Calculated properties

| formula | case | theory | remark | result |
|---|---|---|---|---|
| bare (0001)-oriented cobalt surface | N atom (bonded to 2 C and Si; one of 3 alike) of intact adsorbed SiH(NMe2)3, at a coverage of 1.19/nm² | r2SCAN on r2SCAN+rVV10 geometries | at best metastable, as a reacted form is lower; the hole is probably overscreened in this small cell | N Bader charge (core-hole state, incl. hole charge) -1.35 e; ΔN_Bader of the adsorbate (core-hole state minus ground state, overestimates charge transfer) 0.44 |
| clean (0001) surface of β-Si3N4 | surface N atom (bonded to 2 Si, and to Si of the adsorbate; 0.1 Å below the adsorbate-free surface's top heavy atom) beside reacted SiMe2(NMe2)2 (split into C6H17N2Si (on N and Si) and H (on N)), at a coverage of 0.67/nm² | r2SCAN on r2SCAN+rVV10 geometries | the surface is metastable, as it has a lower form; other products may be lower | Bader effective charge of nitrogen in the ground state -2.25 e; N Bader charge (core-hole state, incl. hole charge) -1.69 e |
| clean (10-10) surface of AlN | surface N atom (bonded to 3 Al, and to Al of the adsorbate; level with the adsorbate-free surface's top heavy atom) beside intact adsorbed AlEt3, at a coverage of 1.08/nm² | r2SCAN on r2SCAN+rVV10 geometries | partly dissociated, with a bond stretched by over 18%; at best metastable, as a reacted form is lower | Bader effective charge of nitrogen in the ground state -2.42 e; N Bader charge (core-hole state, incl. hole charge) -1.79 e |
| GaN(10-10), with one NH2 on each top Ga and one H on each top N | surface N atom (bonded to 3 H and Ga; donating an H bond to N, donating an H bond to O; 0.1 Å above the adsorbate-free surface's top heavy atom) beside reacted acetic acid (split into C2H3O2 (with no bond to the surface) and H (on N)), coverage 1.01 per nm² | r2SCAN on r2SCAN+rVV10 geometries | other products may be lower | Bader effective charge of nitrogen in the ground state -1.38 e; N Bader charge (core-hole state, incl. hole charge) -1.32 e |
| TiN(111) with a full NH adlayer extending the nitrogen sublattice | surface N atom (bonded to 3 Ti, and to W of the adsorbate; 0.3 Å above the adsorbate-free surface's top heavy atom) beside the adsorbed product of the step N-H* + WF6 → N-WF5* + HF, at a coverage of 1.08/nm² | r2SCAN on r2SCAN+rVV10 geometries | an idealized termination; the product may have lower forms | Bader effective charge of nitrogen in the ground state -1.48 e; N Bader charge (core-hole state, incl. hole charge) -1.29 e |